Crystal & System & Theory & Remark & Core-level Ir 4f7/2 binding energy (from the Fermi level, calibrated to one measured line) [eV] & Core-level Ir 4f7/2 binding-energy shift (relative to the substrate's own line) [eV] \\
\hline
Ir(111)-(2×2) with 0.25 ML of O in fcc sites & surface Ir atom (bonded to 9 Ir, and to N of the adsorbate; 1.1 Å below the adsorbate-free surface's top heavy atom) beside reacted SiH3(NMe2) (split into C2H7NSi (on Ir and O), H (on Ir) and OH (with O from the slab, with no bond to the surface)), coverage 0.98 per nm² & PBEsol ΔSCF on r²SCAN+rVV10 geometries & its lab check passed, but had no case like this; other products may be lower & 60.76 & -0.05 \\